Computed values

crystal & space group & method & result \\
\hline
TlSe-type In$_{0.5}$Ga$_{0.5}$Te & - & r2SCAN+rVV10 & partial DOS of In 5s states at E$_{F}$ per eV and In atom 0.033; partial DOS of In 5p states at E$_{F}$ per eV and In atom 0.065; partial DOS of Ga 4s states at E$_{F}$ per eV and Ga atom 0.009; partial DOS of Ga 4p states at E$_{F}$ per eV and Ga atom 0.004; partial DOS of Te 5s states at E$_{F}$ per eV and Te atom 0.006; partial DOS of Te 5p states at E$_{F}$ per eV and Te atom 0.034 \\
monoclinic Sr$_{6}$TeSe$_{2}$S$_{3}$ & C2/m & r2SCAN+SOC & valence-band spin splitting 0.00 meV; valence-band spin-splitting coefficient α 0.00 eV Å; conduction band spin-splitting energy 0.00 meV; conduction band spin splitting parameter α$_{c}$ 0.00 eV Å \\